Calculated properties

Compound; Space group; Case; Functional; Result
SnAu8Ca2; P-1; neutral vacancy on the Ca sublattice, 33-atom simulation cell, with respect to the elemental phases; GGA-PBEsol; defect formation energy 3.2 eV
ZrSHBr; R3m; sheet, 2 layers; HSEsol; calculated band gap 1.4 eV
Sn2HfIn4O12; P1; -; MVS; mean electron mass 0.26 electron masses
In2Au3Pd2(100) surface; C2/m; 8.6 Å thick film; r²SCAN; work function 4.6 eV
indium vanadate-I; -; Ag-for-In substitution (site 2 of 2), substitution level 1/4; r²SCAN; "calculated widest gap near the Fermi level 2.391 eV; calculated gap between filled and empty levels 0.597 eV"
InSc2Mg(110) surface; Pmmm; 7.7 Å thick film; r²SCAN; "mean distance to the nearest neighbour 3.095 Å; distance between the film's outermost nuclei 5.462 Å; shortest distance between two atoms 3.051 Å"
MoNb5Ti2; I4/mmm; Ta-for-Nb substitution (8-fold site), 20% Ta-doped; HSE06; density of states within about 0.4 eV of the Fermi level 1.149 states/eV per atom
ZnCdMgSe3(010) surface; Imm2; 8.3 Å thick film; r²SCAN; calculated smallest direct gap 2.327 eV
RbLiBr2; Immm; (100) surface, 10.7 Å film; HSE12s; electron affinity 1.7 eV
Ca2SnS4; Pbam; neutral Sn vacancy, 28-atom cell, from the pure elements; r²SCAN; defect formation energy 6.5 eV
GaSrF5; C2/c; O-for-F substitution (site 3 of 3), substitution level 1/20; HSE06; "calculated gap between filled and empty levels 3.841 eV; net spin moment of the cell 1 μB; largest spin moment on one atom 0.832 μB"
CuLaCaSe2Te; Cmcm; Zn-for-Cu substitution, substitution level 1/6; vdW-DF3-opt1; "calculated widest gap near the Fermi level 0.902 eV; calculated gap between filled and empty levels 0.000 eV"